DFT results

## ordered In0.5Ga0.5As, Al_i diffusion, ordered zinc-blende, 3+ charge state
r2SCAN results
hopping barrier within the (0 0 1) plane: 1.18 eV

## IrV3O9 (C2/c), N on O's site, site 8f at 0.1 0.39 0.91, in the growth that favours it most
r²SCAN with HSE06 band edges results
defect formation energy at mid-gap: 3.30 eV

## SnZnNd (P6_3/mmc), (10-10) surface plane, terminated by half a plane of Nd over ZnSn
r2SCAN results
outward displacement of the outermost Nd atoms relative to the slab centre: -0.30 angstrom

## α-iron tetraphosphide (P2_1/c), (010) surface plane, terminated by 2 P over Fe, 2 P, 2 P, Fe, 2 P, 2 P and Fe, from the bulk band edges
r2SCAN results
E_vac − E_VBM: 5.28 eV

## CoFe7 (Im-3m), neutral Co vacancy (V_Co), Co-rich limit
r2SCAN results
ΔEf: 2.79 eV

## Ba2CuF6 (Cmce), (001) surface, ending in half a plane of F over F
r2SCAN results
E_surf: 0.53 J/m²

## Nb3CuO8 (P2_1/c), antisite Cu on the Nb sublattice (Cu_Nb), reduced coordinates (0.25, 0.75, 0.42), position 4e
r²SCAN with HSE06 band edges results
remark: further charges may be stable
(−4/−3) transition level above the valence band: 1.05 eV
(−4/−3) transition level below the conduction band: 0.72 eV

## scheelite lutetium orthoniobate, (001) surface plane, terminated by 2 O over LuNb, from the bulk band edges
r2SCAN results
E_vac − E_VBM: 7.84 eV